## 1T-TiTe2 (P-3m1)
r2SCAN+D4 results
ρ_calc: 6.06 g/cm^3
formation energy with respect to competing phases: -35 meV/atom
DOS at E_F: 0.41 per eV per atom
expt.: density 6.24 g/cm³

## BaSi2S5 (I-42d)
DFT (r2SCAN) results
ρ_calc: 2.90 g/cm^3
formation energy with respect to competing phases: -28 meV/atom
cohesive energy E_c: 4.55 eV/atom